Compound  Space group  System  Theory  Remark  Result
NaCl-type NpSe (110) surface  -  8.0 Å slab  MACE-MPA-0 (machine-learned potential)  -  E_surf 1.07 J/m2
Hf4AuZn3  Pmm2, no. 25  Sc(Hf) center (next to 2 Au, 6 Hf and 5 Zn), 1 out of 16  r2SCAN meta-GGA  -  energy of substitution -0.30 eV
In7As5Sb2  C2/m, no. 12  Sn(Sb) center, 1 out of 4  r2SCAN meta-GGA  -  DOS within ~0.4 eV of E_F 0.477 states/eV per atom
TaSn4S5Se5  Cm  sheet, 2 layers  HSE06+D3(BJ)  doubtful  work function 5.45 eV
NbPd8  I4/mmm, no. 139  -  MS1  -  DOS within ~0.4 eV of E_F 0.820 states/eV per atom
Mg3Zr2  R-3m, no. 166  -  v2-sregTM  -  DOS within ~0.2 eV of E_F 0.692 states/eV per atom
Pd4Au5  -  (001)-oriented film, approx. thickness: 12 Å, orientation: {100} (parent cubic basis), substitution: Zn for outermost Au  HSE12  -  DOS within ~0.2 eV of E_F 0.236 states/eV per atom
Y2CSe  P63/mmc, no. 194  Va(C)× center, 32-atom cell, μ_i = μ_i(pure element)  HSE06 hybrid DFT  doubtful: it includes the strain energy of another functional's geometry  formation energy E_f 1.45 eV
Sc3RuAl2  P4/mmm, no. 123  Sc(Al)× center, 24 atoms/cell  HSE03  -  DOS within ~0.4 eV of E_F 0.406 states/eV per atom
ordered In0.2Al0.8Sb (100) surface  I-4, no. 82  9.8 Å slab  GGA-PBEsol  -  mean distance to the closest neighbouring atom 2.720 Å; extent of the slab's atomic coordinates along the surface normal 8.701 Å; shortest interatomic distance d_min 2.658 Å
6H-BaFeO3  P63/mmc  -  PBEsol+SOC  -  DOS within ~0.4 eV of E_F 0.250 states/eV per atom; largest atomic spin magnetic moment 3.523 Bohr magnetons; highest atom-resolved orbital moment m_L in absolute value 0.035 Bohr magnetons
Ti3CoZn2  P4/mmm  -  r2SCAN meta-GGA  -  unit cell dimension a 3.045 Å; c-axis length 9.334 Å; volumetric mass density 6.393 g/cc; mean distance to the closest neighbouring atom 2.637 Å; shortest interatomic distance d_min 2.575 Å
LaZnPO (100) surface  P4/nmm, no. 129  6.0 Å slab  HSE06 hybrid DFT  -  E_surf 1.01 J/m2
MnCo3 (11-20) surface  P-6m2, no. 187  7.3 Å slab  GGA-PBEsol  doubtful  work function 4.29 eV
CrCoP  Pnma, no. 62  -  HSE12  -  DOS within ~0.4 eV of E_F 0.108 states/eV per atom; spin polarization around the Fermi energy 34.02 %; largest atomic spin magnetic moment 3.001 Bohr magnetons
Sc3P  Pnma, no. 62  -  GGA-PBEsol  -  DOS within ~0.4 eV of E_F 1.092 states/eV per atom
Zr3Fe2Cu  -  (110) film, about 9 Å thick, with Ag for the outermost Cu  WC  -  computed E_g 0.00 eV
Sc2SbBi  P63/mmc, no. 194  P(Sb) center, dopant: P, 12.5%  r2SCAN meta-GGA  -  unit cell dimension a 4.183 Å; c-axis length 13.74 Å; average distance from the dopant site to its 6 nearest neighbors 2.762 Å; relative change in volume per atom -1.802 %
palmierite-type Sr3V2O8  -  Zn(V) center, 1 out of 4  r2SCAN meta-GGA  doubtful: the cell's symmetry or starting geometry may have kept it from a lower structure  average distance from the dopant site to its 4 nearest neighbors 1.835 Å
Cr2GaC MAX phase  P63/mmc  Hg substituting for Ga, 1 in 8  r2SCAN meta-GGA  doubtful: the cells may be in different spin or electronic states, so their differences needn't come from the stated change  energy of substitution -0.17 eV
WMo3Se2Te6  Cm  neutral Se-on-Te antisite (site 1 of 6), 24-atom cell, from the pure elements  optB88-vdW  doubtful: it includes the strain energy of another functional's geometry  formation energy E_f -0.84 eV
K2ThAu2Te4  C2/m, no. 12  -  MS-B86bl  -  computed minimum direct band gap 1.026 eV
ordered In0.25Ga0.75As0.25Sb0.75 (11-20) surface  R3m, no. 160  8.6 Å slab  r2SCAN meta-GGA  -  ionization potential 4.88 eV
Mn2IrSi  F-43m, no. 216  -  DFT-LDA  -  net magnetization 0.74 Bohr magnetons per atom